Computed values

Q: What does RPBE//r2SCAN+rVV10 give for the etch step (*O)Si(OH)3 + H2O(g) + H2O(g) → *OH + H2O(g) + Si(OH)4(g) (H2O breaking the last Si-O back bond, with a second H2O as the proton's relay; once the site has reacted with 1 H2O) on hydroxylated α-quartz SiO2(0001) (9.7 geminal silanols/nm²) (lateral cell size: 1.44 nm²) (remark: not checked against measurements)?
A: The energy change on co-adsorbing the two unreacted molecules (negative means bound) is -0.47 eV, the energy of the separated products relative to the separated reactants is 0.23 eV, the ΔE on going from isolated reactants to isolated products at the preferred site among those tested is -0.14 eV and the energy of reaction from infinitely separated reactants to surface-bound products prior to desorption is -0.50 eV.

Q: What does RPBE//r2SCAN+rVV10 give for the etch step (*Si)3SiF + HF(g) + HF(g) → (*Si)2SiF2 + *SiH + HF(g) (HF breaking the Si-Si back bond, with a second HF as the proton's relay) on Si(111) with every top Si atom bearing a single H (in-plane supercell area: 1.15 nm2) (remark: not checked against measurements)?
A: The total co-adsorption energy of the two molecules in the initial state, negative for binding is -0.25 eV, the net reaction energy including product desorption, relative to the separated reactants is -0.03 eV, the energy change from the separated reactants to the products as adsorbed, desorption not included is -0.10 eV and the product desorption energy is 0.07 eV.